rev-vdW-DF2 predicts that the reaction Ir(hfac)* + O* → Ir* + CF3C(O)2CHC(CF3)O* on Ir(111) (hfac: hexafluoroacetylacetonate) (remark: this method missed its lab check; the saddle is only one stage's, and another may be higher; DFT didn't follow the whole path) has an activation barrier from the separately adsorbed reactants of 2.09 eV. DFT-r2SCAN gives wurtzite Al₀.₆₇Sc₀.₃₃N alloyed with B at 8.33% of the cation sites ((0001) film, biaxial strain ε = 0%, one quasi-random cation arrangement in an Al₂₈Sc₁₆B₄N₄₈ cell) (remark: not checked against measurements) a static permittivity perpendicular to c (at fixed strain) of 10.13 and a static permittivity along c (at fixed strain) of 16.50. B2GP-PLYP-D3(BJ)//ωB97X-D3(BJ) predicts that gaseous AlH2(AsH3) (name: (arsine)dihydridoaluminium) (remark: not checked against measurements) has a vertical ionization energy of 6.66 eV, an adiabatic ionization energy of 5.85 eV, a vertical electron affinity of 0.41 eV, an adiabatic electron affinity of 0.82 eV and an anion vertical detachment energy of 1.15 eV. DD-RSH-CAM predicts that a Cl dopant on a N site in c-BN has a transition level above valence band (+2/+1) of 5.04 eV, a transition level below conduction band (+2/+1) of 1.50 eV, a transition level above valence band (+1/0) of 5.59 eV and a transition level below conduction band (+1/0) of 0.95 eV. transition-state theory on r2SCAN+rVV10 gives (2,4-dimethylpentadienyl)(ethylcyclopentadienyl)ruthenium adsorbed on a full inhibitor layer of acetylacetone (enol) (bound by Hacac → C5H7O2* + ½ H2; 2.5 per nm²) on clean Ru(0001) (A = 1.57 nm², P = 10 Pa) (remark: not checked against measurements; with estimated vibrations) a log10 of the equilibrium fractional coverage by the intact molecule, ignoring reactions (250 °C) of -6.4. ωB97M-V//ωB97X-D3(BJ) predicts that the reaction In(OSiH₃)⁺(g) → In⁺(g) + SiH₃O(g) (remark: not checked against measurements) has a dissociation energy at 0 K of 0.83 eV. DFT-r2SCAN gives the Σ11 (113)[1-10] symmetric tilt grain boundary in CsCl-type IrAl a shortest Al-Al distance of 2.85 Å, a shortest Al-Ir distance of 2.43 Å and a shortest Ir-Ir distance of 2.60 Å. r2SCAN+rVV10 on rescaled rev-vdW-DF2 geometries gives Sc_Si in CoSi₂(111) (Si termination, depth 6.1 Å) (remark: the same calculation in rev-vdW-DF2 missed its lab check on pure metals; the thin clean slab is slightly more stable with its upper planes slid) a substitution energy (Sc taken from solid Sc, Si returned to solid Si) of 0.64 eV. scalar-relativistic r2SCAN predicts that a free pair of neutral potassium and chromium atoms (lowest unrestricted SCF solution located) has a net number of unpaired spins (0.2 Å apart) of 1, a net number of unpaired spins (0.25 Å apart) of 1, a net number of unpaired spins (0.3 Å apart) of 1, a net number of unpaired spins (0.35 Å apart) of 1, a net number of unpaired spins (0.4 Å apart) of 1 and a net number of unpaired spins (0.45 Å apart) of 1. B2GP-PLYP-D3(BJ)//ωB97X-D3(BJ) predicts that the gas-phase DEA pathway from SiCl₃(NCO) to the fragment anion NCO⁻ and its neutral counterpart SiCl₃ (remark: not checked against measurements) has a thermochemical threshold energy at 0 K of 1.56 eV. LAK on r2SCAN geometries gives an In atom (bonded to 5 O at 2.03 to 2.25 Å) in amorphous 3:1:2 indium-gallium-zinc oxide (pristine, quenched model 6) (remark: such values missed their lab check, which had only other elements; a learned potential made the glass) a quadrupole coupling C_Q of ¹¹⁵In of 121 MHz. r2SCAN+rVV10 gives the ligand transfer F* + BCl3 → Cl* + BFCl2, which hands Cl to a top Zn atom (originally bonded to 5 F) on ZnF2(110) (1.65 nm² cell) (remark: this method missed its lab check on barriers; no saddle was found) an activation barrier (from the adsorbed state) of 0.49 eV and an overall barrier (largest rise from any state to a later one, desorption included) of 0.49 eV. r2SCAN-D4//ωB97X-D3(BJ) predicts that dissociative ionization of gas-phase WO₂Cl₂ by electron impact to give WOCl₂⁺ + O + 2e⁻ (remark: not checked against measurements) has a thermochemical threshold energy at 0 K of 15.87 eV. PBEsol (partly with r2SCAN force constants) + T-matrix and Boltzmann transport predicts that substitutional Ta in Ge-I (1 × 10^20 defects per cm^3, each with charge -1 and 2 unpaired electrons, no phonon scattering by free carriers) (remark: the same calculation in r2SCAN missed its lab check on dopants that give free carriers; leaves out scattering by the defect's spin or reorientation; from a small supercell, whose images affect the defect strongly; the host's gap nearly or wholly closes in this functional; sensitive to a small gap between the defect's levels) has a reduction of the lattice thermal conductivity at 300 K of 47 % and an added thermal resistivity at 300 K of 18 m K/kW. r2SCAN on r2SCAN+rVV10 geometries gives intact adsorbed AlMeCl2 on non-crystalline Al₂O₃ carrying 7.2 OH per nm² of surface (surface coverage 0.90 nm⁻²) (remark: one small patch, and a learned potential made the glass; the surface is metastable, as it has a lower form) a shift of the vacuum level by the adsorbate (relative to the adsorbate-free surface) of 0.52 eV. r2SCAN+rVV10 predicts that a C atom (in C3H9Si; bonded to 3 H and Si, and to Mo of the surface; one of 2 alike) of the adsorbed product of the step SiMe3(NMe2) → SiMe3* + NMe2* on clean Mo(110) (surface coverage 0.89 nm⁻²) (remark: the product may have lower forms) has a shortest bond length C-H of 1.09 Å, a longest bond length C-H of 1.13 Å, a bond length C-Si of 1.92 Å, a bond length C-Mo (to the surface) of 2.64 Å and a height above the adsorbate-free surface's top heavy atom of 2.7 Å. r2SCAN-D4//ωB97X-D3(BJ) predicts that the gas-phase dissociation ClF4 → ClF3 + F (remark: not checked against measurements) has a bond dissociation energy at 0 K of 1.15 eV. DD-r2SCAN gives Os on Si's site in beta-Si3N4 [P63/m] (net spin 2 μB at charge -4 and 1 μB at charge -5, in a metastable form at charge -4) (remark: one charge is never the lowest (negative U); an unsure charge correction) a transition level above valence band (-4/-5) of 4.79 eV and a transition level below conduction band (-4/-5) of 2.16 eV. scalar-relativistic Hartree-Fock predicts that a free pair of neutral neon and gold atoms (pair energy minus the sum of the isolated-atom energies, lowest state found) (remark: not checked against measurements) has an interaction energy (1.2 Å apart) of 39.05 eV, an interaction energy (1.3 Å apart) of 24.98 eV, an interaction energy (1.4 Å apart) of 16.10 eV, an interaction energy (1.5 Å apart) of 10.53 eV, an interaction energy (1.6 Å apart) of 7.025 eV and an interaction energy (1.8 Å apart) of 3.343 eV. scalar-relativistic r2SCAN gives a free pair of neutral selenium and mercury atoms (pair energy minus the sum of the isolated-atom energies, lowest state found) (remark: not checked against measurements) an interaction energy (0.8 Å apart) of 596.0 eV, an interaction energy (0.9 Å apart) of 366.0 eV, an interaction energy (1 Å apart) of 226.0 eV, an interaction energy (1.1 Å apart) of 141.1 eV, an interaction energy (1.2 Å apart) of 89.04 eV and an interaction energy (1.3 Å apart) of 56.63 eV. CCSD(T)//ωB97X-D3(BJ) gives the gas-phase ion-pair formation e⁻ + Mo(O)Me → MoO⁺ + CH3⁻ + e⁻ (remark: not checked against measurements; some of this molecule's thresholds have a large triples correction; a ground state's spin is unsure) a thermochemical threshold energy at 0 K of 10.22 eV. DFT-HSE06 gives a Sn dopant on a Mo site in 2H-MoSe₂ [P6₃/mmc, No. 194] (remark: a charge may not be stable) a highest stable charge of 1 e. DFT-r2SCAN predicts that a free-standing (110) slab, 1.21 nm thick, of NiAl [Pm3̄m, No. 221] (6 layers of atoms, upper face decorated with ordered chlorine adatoms at an areal density of 8.6 nm⁻²) has a density of states at the Fermi level (per atom of the conductor) of 0.437 states/(eV atom). DFT-HSE06 gives a complex of a Mg dopant on a Zn site and an interstitial F atom in InGaZnO₄ [P2/m, No. 10] (ordered cations, ground-state configuration in each charge state) (remark: not checked against measurements) a change in formation energy at a hydrostatic volume change of -1.5% (charge -1, Fermi level at the valence band top) of 89 meV, a change in formation energy at a hydrostatic volume change of +1.5% (charge -1, Fermi level at the valence band top) of -96 meV, a change in formation energy at -2% biaxial strain in the (001) plane (charge -1, Fermi level at the valence band top) of 412 meV, a change in formation energy at +2% biaxial strain in the (001) plane (charge -1, Fermi level at the valence band top) of -428 meV, a change in formation energy at -1% strain under uniaxial stress along [100] (charge -1, Fermi level at the valence band top) of 54 meV and a change in formation energy at +1% strain under uniaxial stress along [100] (charge -1, Fermi level at the valence band top) of -52 meV.